Compound & Case & Method & Remark & Gibbs free energy at 25 °C of the upper point relative to the lower point (points taken from the ωB97M-V barrier) [kJ mol⁻¹] \\
\hline
Si–N bond cleavage in the silicon nitride cluster model Si(NHSiH$_{3}$)(NH$_{2}$)$_{2}$-NHSiH$_{3}$ by HF with H$_{3}$PO$_{4}$ in aqueous solution & with 3 extra water molecules treated explicitly, 1 mol L⁻¹ preassembled etchant, via an associative pathway & B3LYP-D4/C-PCM & this method missed its lab check; probably overstates the barrier, as another protonated group would leave first; ωB97M-V's Si-N barriers are far below those from measured etch rates & 50.1 \\
oxidation of the Ge–Si bond in GeH(OH)$_{2}$-SiH$_{3}$ (a cluster model of SiGe) by aqueous H$_{2}$O$_{2}$ in the presence of NH$_{3}$ & 3 additional explicit water molecules, 1 M preassociated etchant, stepwise oxidation & B3LYP-D4/C-PCM & this method missed its lab check; ωB97M-V's barriers for Ge and SiGe are far above those from measured etch rates & 43.9 \\
the aqueous cleavage of the Si-O bond of Si(OH)3-OSi(NH2)3 (a cluster model of silicon oxynitride) by water & 3 further explicit waters, in pure water, associative path & B3LYP-D4/C-PCM & this method missed its lab check & 71.5 \\
etch reaction in which HCl in water breaks the Zn-O bond of Zn(OH)(H$_{2}$O)$_{2}$-OIn(OH)$_{2}$(H$_{2}$O) (a cluster mimicking IGZO, ITO or another oxide of In, Ga, Zn or Sn) & 3 extra explicit H2O, [preassociated etchant] = 1 M, via initial coordination of the entering group to the metal & B3LYP-D4/C-PCM & this method missed its lab check; the metal has fewer neighbors than in many solids, so may react far more easily than its film; the metal may hold too few waters; ωB97M-V's barriers on metals are below measured ones; forms with a further bridge, which can be much lower, were left out & 47.8 \\
the aqueous cleavage of the Si-N bond of Si(NH2)(OH)2-NH2 (a cluster model of silicon nitride) by OH⁻ with N(CH3)4⁺ & 3 further explicit waters, etchant at 1 mol/L, its parts already together, associative path & B3LYP-D4/C-PCM & this method missed its lab check; ωB97M-V's Si-N barriers are far below those from measured etch rates & 65.6 \\
acid hydrolysis of the Ge–O bond in the GeO$_{2}$ cluster model Ge(OH)$_{3}$-OGe(OH)$_{3}$ by aqueous H$_{3}$O⁺ & 2 additional explicit H₂O, etchant at 1 mol L⁻¹, associative reaction path & B3LYP-D4/C-PCM & this method missed its lab check; probably too high, as the hydronium must stay beside the bond & 39.4 \\
hydrolysis of the Si–N bond in the silicon nitride cluster model Si(OH)$_{3}$-NHSiH$_{3}$ by water in aqueous solution & no additional explicit H2O molecules, 1 mol/L etchant, direct route without an adduct & B3LYP-D4/C-PCM & this method missed its lab check; ωB97M-V's Si-N barriers are far below those from measured etch rates & 129.1 \\
cleavage of the Ti–O bond by aqueous F⁻ in the Ti(OH)F$_{2}$-OTi(OH)$_{3}$ cluster model of TiO$_{2}$ & 3 extra explicit H2O, [etchant] = 1 M, incoming ligand coordinates to the metal first & B3LYP-D4/C-PCM & this method missed its lab check; the metal has fewer neighbors than in many solids, so may react far more easily than its film; the metal may hold too few waters; ωB97M-V's barriers on metals are below measured ones; forms with a further bridge, which can be much lower, were left out & 32.4 \\
reaction in which HBr cleaves the Ti–N bond of Ti(OH)$_{3}$-NHTi(OH)$_{3}$, a model fragment of an oxidised titanium nitride surface, in an aqueous medium & 3 extra explicit H2O, [preassociated etchant] = 1 M, via initial coordination of the entering group to the metal & B3LYP-D4/C-PCM & this method missed its lab check; rough, as its top isn't a saddle; the metal has fewer neighbors than in many solids, so may react far more easily than its film; the metal may hold too few waters; ωB97M-V's barriers on metals are below measured ones; forms with a further bridge, which can be much lower, were left out & 23.5 \\
aqueous reaction of water with the SiO$_{2}$ model cluster Si(OSiH$_{3}$)F$_{2}$-OSiH$_{3}$ that breaks the Si–O bond & 2 additional explicit water molecules, pure water, associative mechanism & B3LYP-D4/C-PCM & this method missed its lab check & 66.6 \\
Ge–Ge bond-breaking reaction of NH$_{4}$⁺/HF$_{2}$⁻ with GeH(OH)$_{2}$-GeH$_{3}$, a cluster model for germanium, in water & with 3 extra water molecules treated explicitly, 1 mol L⁻¹ preassembled etchant, via an associative pathway & B3LYP-D4/C-PCM & this method missed its lab check; ωB97M-V's barriers for Ge and SiGe are far above those from measured etch rates & 144.9 \\
Si–Sn bond oxidation in SiH$_{2}$(OH)-SnH$_{3}$ (SiGeSn model cluster) by aqueous HO$_{2}$⁻ & microsolvated by 3 additional H2O, c(etchant) = 1 mol/L, oxidation in multiple steps & B3LYP-D4/C-PCM & this method missed its lab check & 45.3 \\
the aqueous cleavage of the Hf-O bond of Hf(OH)F2-OHf(OH)3 (a cluster model of HfO2) by HF & 3 further explicit waters, etchant at 1 mol/L, a path on which the metal first binds the new group & B3LYP-D4/C-PCM & this method missed its lab check; the metal has fewer neighbors than in many solids, so may react far more easily than its film; the metal may hold too few waters; ωB97M-V's barriers on metals are below measured ones; forms with a further bridge, which can be much lower, were left out & 55.7 \\
the aqueous cleavage of the Si-O bond of Si(OH)3-OH by water & 2 further explicit waters, in pure water, associative path & B3LYP-D4/C-PCM & this method missed its lab check & 99.7 \\
H$_{2}$O$_{2}$-mediated V–O bond scission in the V$_{2}$O$_{5}$ model cluster VO(OH)$_{2}$-OVO(OH)$_{2}$ in water without cleavage of the etchant's O–O bond & 3 extra explicit H2O, [etchant] = 1 M, incoming ligand coordinates to the metal first & B3LYP-D4/C-PCM & this method missed its lab check; the metal has fewer neighbors than in many solids, so may react far more easily than its film; the metal may hold too few waters; ωB97M-V's barriers on metals are below measured ones; forms with a further bridge, which can be much lower, were left out & 26.6 \\
aqueous reaction of water with the GaN model cluster Ga(OH)F(H$_{2}$O)-NHGa(OH)$_{2}$(H$_{2}$O) that breaks the Ga–N bond & model with 3 extra explicit waters, bond hydrolysis in pure water & B3LYP-D4/C-PCM & this method missed its lab check; the metal has fewer neighbors than in many solids, so may react far more easily than its film; the metal may hold too few waters; ωB97M-V's barriers on metals are below measured ones; forms with a further bridge, which can be much lower, were left out & 62.4 \\
the aqueous cleavage of the Si-Si bond of Si(OH)-Si at a corner of a ten-atom cage cut from silicon and capped with H, as on a (111) face (a cluster model of silicon) by NH2O⁻ & 3 further explicit waters, etchant at 1 mol/L, associative path & B3LYP-D4/C-PCM & this method missed its lab check & 57.8 \\
Si–C bond scission in Si(OSiH$_{3}$)(OH)$_{2}$–CH$_{3}$ (low-k SiCOH cluster model) by HF together with H$_{3}$O⁺ in water & with 3 extra water molecules treated explicitly, 1 mol L⁻¹ preassembled etchant, via an associative pathway & B3LYP-D4/C-PCM & this method missed its lab check & 175.3 \\
the aqueous cleavage of the Sc-N bond of Sc(OH)F(H2O)-NHSc(OH)2(H2O) (a cluster model of ScN) by acid hydrolysis with H3O⁺ & 3 further explicit waters, etchant at 1 mol/L, hydrolysis & B3LYP-D4/C-PCM & this method missed its lab check; the metal has fewer neighbors than in many solids, so may react far more easily than its film; the metal may hold too few waters; ωB97M-V's barriers on metals are below measured ones; forms with a further bridge, which can be much lower, were left out & 54.4 \\
silicon oxidation by aqueous H$_{2}$O$_{2}$ in the cluster approximation (Si-Si bond of SiF$_{3}$-SiH(SiH$_{3}$)$_{2}$) & microsolvated by 3 additional H2O, c(etchant) = 1 mol/L, oxidation in multiple steps & B3LYP-D4/C-PCM & this method missed its lab check & 46.0 \\
Si–N bond cleavage in the silicon oxynitride cluster model Si(OSiH$_{3}$)$_{3}$-NHSiH$_{3}$ by H$_{2}$PO$_{4}$⁻ in aqueous solution & 3 additional explicit H₂O, etchant at 1 mol L⁻¹, associative reaction path & B3LYP-D4/C-PCM & this method missed its lab check; ωB97M-V's Si-N barriers are far below those from measured etch rates & 62.6 \\
hydrolytic cleavage of the silicon–nitrogen bond of the SiCN model compound Si(CH$_{3}$)$_{2}$(NH$_{2}$)-NHSiH$_{3}$ facilitated by aqueous NH$_{3}$ & 3 additional explicit H₂O, etchant at 1 mol L⁻¹, associative reaction path & B3LYP-D4/C-PCM & this method missed its lab check; ωB97M-V's Si-N barriers are far below those from measured etch rates & 82.3 \\
hydrolytic cleavage of Si(OH)$_{2}$F-CH$_{3}$ (model cluster for low-k SiOCH) at its Si–C bond with the aid of NH$_{3}$ in aqueous medium & 3 additional explicit H₂O, etchant at 1 mol L⁻¹, associative reaction path & B3LYP-D4/C-PCM & this method missed its lab check & 167.6 \\
the aqueous cleavage of the Si-C bond of SiF3-CH2Cl (a cluster model of a low-k film, as made or after a plasma) by HF2⁻ & 3 further explicit waters, etchant at 1 mol/L, associative path & B3LYP-D4/C-PCM & this method missed its lab check & 102.5 \\